{"formula": "Na₂O₈P₂V", "sg": "P4bm, tetragonal", "xc": "PBE+U", "net spin moment [μB per atom]": 0.08}
{"formula": "Fe₃MnPd₂Pt₂", "sg": "Pmmm, orthorhombic", "xc": "DFT (PBE)", "net spin moment [μB per atom]": 1.65}
{"formula": "AsBaClMn", "sg": "Cm, monoclinic", "case": "(001)-plane biaxial strain: +3.6%", "xc": "hybrid DFT (HSE06)", "net spin moment [μB per atom]": 0.00}
{"formula": "V2Te3", "sg": "R-3", "xc": "hybrid DFT (HSE06)", "net spin moment [μB per atom]": 0.84}
{"formula": "Ag2NiGeO4", "sg": "Pmm2", "case": "+2% biaxial strain in the (001) plane, other dimensions held", "xc": "vdW-DF2", "net spin moment [μB per atom]": 0.12}
{"formula": "B2 CoFe", "sg": "Pm-3m", "case": "-3% biaxial strain in the (001) plane, other dimensions held", "xc": "DFT (PBEsol)", "net spin moment [μB per atom]": 2.16, "lab value": "unstrained CoFe (ordered CsCl type, Pm-3m): saturation moment per atom = 2.5 μB (298 K, atomically ordered, approximate value)"}
{"formula": "O₆RbRe₂", "sg": "Fd3̄m, cubic", "xc": "RPBE", "net spin moment [μB per atom]": 0.24}
{"formula": "MnFe2Pd4Co5", "sg": "Pmm2", "xc": "DFT (PBEsol)", "net spin moment [μB per atom]": 1.57}